Simulation summary

formula & system & functional & remark & result \\
\hline
solid C3H12BN (SMILES [BH3-][NH2+]CCC) & molecular crystal, space group P21/c, 4 formula units per primitive cell & r²SCAN+rVV10//rev-vdW-DF2 & the same calculation in rev-vdW-DF2 missed its lab check on differences between like compounds; melting and decomposition are ignored & common logarithm of the equilibrium vapor pressure in Pa at 25 °C -1.7; common logarithm of the equilibrium vapor pressure in Pa at 75 °C 0.6; common logarithm of the equilibrium vapor pressure in Pa at 125 °C 2.3; common logarithm of the equilibrium vapor pressure in Pa at 175 °C 3.7; subl. temp. (VP = 1 mmHg) 391 K \\
solid Pd(C8H8F6NO2)2 (C8H8F6NO2 has SMILES COCCN=C(C=C([O-])C(F)(F)F)C(F)(F)F) & molecular crystal, space group P-1, 2 formula units per primitive cell, an ordered model of a disordered crystal & rev-vdW-DF2 & this method missed its lab check on differences between like compounds; melting and decomposition are ignored; this method overstates metal-organics' vapor pressures, on average over tenfold; this functional's sublimation energies depend on the pseudopotentials & common logarithm of the equilibrium vapor pressure in Pa at 25 °C -4.6; common logarithm of the equilibrium vapor pressure in Pa at 100 °C 0.1; common logarithm of the equilibrium vapor pressure in Pa at 150 °C 2.3; common logarithm of the equilibrium vapor pressure in Pa at 200 °C 4.0; subl. temp. (VP = 1 mmHg) 418 K \\
solid Os(C10H22N2)O2 (C10H22N2 has SMILES CC(C)(C)[N-]CC[N-]C(C)(C)C) & molecular crystal, space group Pbcn, 4 formula units per primitive cell & PBE0-D4//rev-vdW-DF2 & the same calculation in rev-vdW-DF2 missed its lab check on differences between like compounds; melting and decomposition are ignored; this method overstates metal-organics' vapor pressures, on average over tenfold & common logarithm of the equilibrium vapor pressure in Pa at 25 °C -1.3; common logarithm of the equilibrium vapor pressure in Pa at 100 °C 2.3; common logarithm of the equilibrium vapor pressure in Pa at 150 °C 3.9; common logarithm of the equilibrium vapor pressure in Pa at 200 °C 5.2; subl. temp. (VP = 1 mmHg) 369 K \\
solid Mg(C5Me5)(C2H12B2N)(thf) (C2H12B2N has SMILES [BH3-][N+]([BH3-])(C)C) & molecular crystal, space group P21/c, 4 formula units per primitive cell & PBE0-D4//rev-vdW-DF2 & the same calculation in rev-vdW-DF2 missed its lab check on differences between like compounds; melting and decomposition are ignored; this method overstates metal-organics' vapor pressures, on average over tenfold & common logarithm of the equilibrium vapor pressure in Pa at 25 °C -0.7; common logarithm of the equilibrium vapor pressure in Pa at 125 °C 3.9; common logarithm of the equilibrium vapor pressure in Pa at 175 °C 5.5; common logarithm of the equilibrium vapor pressure in Pa at 225 °C 6.7; subl. temp. (VP = 1 mmHg) 351 K \\
crystalline V(acac)3 & molecular crystal, space group P21/c & rev-vdW-DF2 & this method missed its lab check on differences between like compounds; melting and decomposition are ignored; this method overstates metal-organics' vapor pressures, on average over tenfold; the crystal's vibrations may need more k-points; this functional's sublimation energies depend on the pseudopotentials & common logarithm of the equilibrium vapor pressure in Pa at 25 °C -4.3; common logarithm of the equilibrium vapor pressure in Pa at 100 °C 0.4; common logarithm of the equilibrium vapor pressure in Pa at 150 °C 2.6; common logarithm of the equilibrium vapor pressure in Pa at 200 °C 4.3; subl. temp. (VP = 1 mmHg) 411 K \\
solid Ti2(C6H15NSi)2(NMe2)4 (C6H15NSi has SMILES CC[Si]([N-2])(CC)CC) & molecular crystal, space group P21/c, 2 formula units per primitive cell & r²SCAN+rVV10//rev-vdW-DF2 & the same calculation in rev-vdW-DF2 missed its lab check on differences between like compounds; melting and decomposition are ignored & common logarithm of the equilibrium vapor pressure in Pa at 200 °C 0.4; common logarithm of the equilibrium vapor pressure in Pa at 250 °C 1.9 \\
solid Cu3(C9H24N3Si2)2(hmds) (C9H24N3Si2 has SMILES CN(C)C(=N[Si](C)(C)C)[N-][Si](C)(C)C) & molecular crystal, space group C2/c, 2 formula units per primitive cell & rev-vdW-DF2 & this method missed its lab check on differences between like compounds; melting and decomposition are ignored; this method overstates metal-organics' vapor pressures, on average over tenfold; this functional's sublimation energies depend on the pseudopotentials & common logarithm of the equilibrium vapor pressure in Pa at 25 °C -11.1; common logarithm of the equilibrium vapor pressure in Pa at 200 °C 0.0; common logarithm of the equilibrium vapor pressure in Pa at 250 °C 1.8; common logarithm of the equilibrium vapor pressure in Pa at 300 °C 3.3; subl. temp. (VP = 1 mmHg) 533 K \\
solid Sc(acac)3 & molecular crystal, space group Pbca, 8 formula units per primitive cell, hypothetical packing copied from the V analogue & r²SCAN-D4//rev-vdW-DF2 & the same calculation in rev-vdW-DF2 missed its lab check on differences between like compounds; melting and decomposition are ignored; this method overstates metal-organics' vapor pressures, on average over tenfold & common logarithm of the equilibrium vapor pressure in Pa at 25 °C -2.9; common logarithm of the equilibrium vapor pressure in Pa at 75 °C 0.3; common logarithm of the equilibrium vapor pressure in Pa at 125 °C 2.7; common logarithm of the equilibrium vapor pressure in Pa at 175 °C 4.6 \\